DFT results

Calculations on Co8B3C (C2/m) with GGA-PBEsol (remark: doubtful: the cell and its end members may not have kept one structure) yield an excess enthalpy over a mechanical mixture of Pnnm Co2C and Pnnm Co2B of 35.20 meV atom⁻¹. With r2SCAN+rVV10, we obtain for Co4BC (Fdd2) (remark: doubtful: the cell and its end members may not have kept one structure) an excess enthalpy over a mechanical mixture of Pnnm Co2C and Pnnm Co2B of 54.00 meV atom⁻¹.